First-principles data

ωB97M-V//ωB97X-D3(BJ) run on gaseous SiH(NMe2)2, name: bis(dimethylamido)hydridosilicon finished: Si 3p share of the orbital emptied by vertical ionization = 46 %, N 2p share of the orbital emptied by vertical ionization = 22 %, Si 3s share of the orbital emptied by vertical ionization = 14 %, H 1s share of the orbital emptied by vertical ionization = 11 %, root-mean-square radius of the orbital emptied by vertical ionization = 1.9 Å
ωB97M-V//ωB97X-D3(BJ) run on gaseous SiF, name: fluorosilylidyne radical finished: Si 3p share of the orbital emptied by vertical ionization = 91 %, F 2p share of the orbital emptied by vertical ionization = 6 %, root-mean-square radius of the orbital emptied by vertical ionization = 1.6 Å
ωB97M-V//ωB97X-D3(BJ) run on gaseous SiHI2, name: diiodosilyl radical finished: Si 3p share of the orbital emptied by vertical ionization = 42 %, I 5p share of the orbital emptied by vertical ionization = 36 %, Si 3s share of the orbital emptied by vertical ionization = 14 %, H 1s share of the orbital emptied by vertical ionization = 4 %, root-mean-square radius of the orbital emptied by vertical ionization = 2.1 Å
ωB97M-V//ωB97X-D3(BJ) run on gaseous c-Si5H10, name: cyclopentasilane finished: Si 3p share of the orbital emptied by vertical ionization = 86 %, H 1s share of the orbital emptied by vertical ionization = 8 %, share of the orbital emptied by vertical ionization that lies outside the free atoms' occupied shells = 5 %, root-mean-square radius of the orbital emptied by vertical ionization = 2.3 Å
ωB97M-V//ωB97X-D3(BJ) run on gaseous Si(iBu)Cl2, name: dichloro(isobutyl)silicon finished: Si 3p share of the orbital emptied by vertical ionization = 42 %, Cl 3p share of the orbital emptied by vertical ionization = 22 %, Si 3s share of the orbital emptied by vertical ionization = 18 %, C 2p share of the orbital emptied by vertical ionization = 9 %, share of the orbital emptied by vertical ionization that lies outside the free atoms' occupied shells = 5 %, root-mean-square radius of the orbital emptied by vertical ionization = 1.9 Å
ωB97M-V//ωB97X-D3(BJ) run on gaseous SiH2(OMe), name: dihydrido(methoxo)silicon finished: Si 3p share of the orbital emptied by vertical ionization = 60 %, O 2p share of the orbital emptied by vertical ionization = 13 %, Si 3s share of the orbital emptied by vertical ionization = 13 %, H 1s share of the orbital emptied by vertical ionization = 10 %, share of the orbital emptied by vertical ionization that lies outside the free atoms' occupied shells = 4 %, root-mean-square radius of the orbital emptied by vertical ionization = 1.6 Å